Calculated properties

Compound & System & Theory & Remark & Quadrupole coupling C_Q of ⁷¹Ga [MHz] \\
\hline
amorphous InGaZnO4 & Ga atom (bonded to 5 O; 3.85 Å from the defect) at an O vacancy holding two H (charge 0; as two H on metals; the missing O was bonded to 3 In and 1 Zn; nearest metals Zn at 1.9 Å, In at 2.2 Å, In at 2.2 Å, In at 2.3 Å and Zn at 3.0 Å) & HSE06 on r2SCAN geometries & such values missed their lab check; a learned potential made the glass & 10.4 \\